First-principles data

We ran GGA-PBEsol on La2Cu3Ga (Fmmm) and found that its ΔHf is -0.27 eV/atom.
When Ge5Si2C9 (Pm) is calculated with PET-OMat-S (machine-learned potential), the ΔHf is 0.73 eV/atom.
When Cu2ZnIn2SeS4 (Cm) is calculated with MACE-MPA-0 (machine-learned potential), the ΔHf is -0.53 eV/atom.
When LiNbO3-type zinc metagermanate is calculated with r²SCAN, the ΔHf is -1.73 eV/atom.
We ran r²SCAN on Na2HgF4 (C2/m) and found that its ΔHf is -2.37 eV/atom.
We ran MACE-MPA-0 (machine-learned potential) on W4IrRh3Ni16 (P-43m) and found that its ΔHf is -0.08 eV/atom.
We ran SevenNet-0 (machine-learned potential) on Sc2Al3Ge2 (C2/m) and found that its ΔHf is -0.51 eV/atom.
We ran r²SCAN on ScBN2 (C2/m) and found that its ΔHf is -1.29 eV/atom.
We ran LDA on MoAlSb (I4mm) (remark: doubtful: it includes the strain energy of another functional's geometry) and found that its ΔHf is -0.17 eV/atom.
When Au2AgInSb (P3m1) is calculated with GGA-PBEsol, the ΔHf is -0.02 eV/atom.
When Mg3Y3PtSi2 (P-62m) is calculated with HSE (remark: doubtful: it includes the strain energy of another functional's geometry), the ΔHf is -0.88 eV/atom.
When KMgSbCl6 (P312) is calculated with GGA-PBEsol, the ΔHf is -1.52 eV/atom.
We ran LDA on AtBr2Cl (Cmc2_1) and found that its ΔHf is -0.47 eV/atom.
When Na5H4F (C2/m) is calculated with PET-MAD-S 1.6 (machine-learned potential), the ΔHf is -0.81 eV/atom.
We ran LDA on ZrTa5Nb4 (P4/mmm) (remark: doubtful: it includes the strain energy of another functional's geometry) and found that its ΔHf is 0.06 eV/atom.
We ran PET-OMAD-S (machine-learned potential) on Ti4RuAg (P4/mmm) and found that its ΔHf is -0.28 eV/atom.